| Formula | Symmetry | System | Method | Theoretical smallest valence-to-conduction band gap at the same k-point [eV] |
|---|---|---|---|---|
| CdMg7S6Se2 | P3m1 | +3% biaxial strain in the (0001) plane | HSEsol | 3.237 |